First-principles data

PBEsol run on Sr2CaPt6PdB2 in P-1, neutral Pt-on-B antisite, 36-atom cell, from the pure elements finished: E_f = 4.11 eV